Computed values

Sc2Nb5C5 (P-1) by DFT-r2SCAN -> volume 13.3 Å³ per atom
(210) ordered Ti3Ge0.5Si0.5 surface (P-4) by DFT-r2SCAN -> surface energy 1.93 J/m²
Fr3SbTe3 (C2/c) by r2SCAN+D4 -> formation energy -0.93 eV per atom
Cr2GeB2 (P-4m2) by DFT-r2SCAN -> formation energy -0.20 eV per atom